LDA gives a sheet of GeSnS2Se2 (-1.2% uniaxial strain along a shortest lattice vector) an ionization energy of 6.1 eV.
MS2 gives NaSb (P6$_3$/mmc, hexagonal) (remark: doubtful: it includes the strain energy of another functional's geometry) an energy relative to the P21/c structure of 750.0 meV/atom.
SevenNet-0 (machine-learned potential) gives MgScGaC$_2$ (P$\bar{4}$m2, tetragonal) (remark: without LO-TO splitting) a highest zone-center phonon frequency of 516 cm-1.
PBE+U predicts that In$_6$VGe$_2$O$_9$ (I4/mmm, tetragonal) has a net magnetic moment of 0.2 μB/atom.